crystal; space group; case; theory; remark; formation energy [eV]
Hg2Zn3S2Se3; Cm; neutral mercury vacancy (VHg) (next to 1 S and 3 Se), 30-atom cell, from the pure elements; DFT (r2SCAN); doubtful: it includes the strain energy of another functional's geometry; 1.4
LaYAl2O6; R32; neutral aluminum vacancy (VAl), 40-atom cell, from the pure elements; MACE-MPA-0 (machine-learned potential); -; 11.2
CsCl-type MnHg; Pm-3m; neutral Hg vacancy, 32-atom cell, Hg-rich; DFT-PBE; -; 0.9
NaSbO3; Fd-3m; neutral sodium vacancy (VNa), 40-atom cell, from the pure elements; RPBE; doubtful: it includes the strain energy of another functional's geometry; 4.1
Sn2GeSi5; Cm; neutral silicon vacancy (VSi) (site 3 of 3), 32-atom cell, from the pure elements; PW91; doubtful: it includes the strain energy of another functional's geometry; 1.8
Th2N2Se; I4/mmm; neutral nitrogen vacancy (VN), 25-atom cell, from the pure elements; DFT-PBEsol; -; 4.0
GaAl4P5; Cm; neutral aluminum vacancy (VAl) (site 3 of 4), 30-atom cell, from the pure elements; DFT-PBE; doubtful; 5.1
Cd6SSe5; P3m1; neutral cadmium vacancy (VCd) (site 6 of 6), 36-atom cell, from the pure elements; MACE-MPA-0 (machine-learned potential); -; 2.5
Ga3AlO6; R3; neutral O vacancy (site 1 of 2), 40-atom cell, from the pure elements; PW91; doubtful: it includes the strain energy of another functional's geometry; 5.1
SnSi4C5; I-4m2; neutral carbon vacancy (VC) (site 3 of 3), 50-atom cell, from the pure elements; PET-OMat-S (machine-learned potential); -; 1.2
SnGeSi; P3m1; neutral germanium vacancy (VGe) (next to 4 Sn), 24-atom cell, from the pure elements; DFT (r2SCAN); -; 1.8
K3AuGe4; Pmmn; neutral gold on the germanium site (AuGe) (site 2 of 2), 32-atom cell, from the pure elements; PET-OMat-S (machine-learned potential); -; 0.8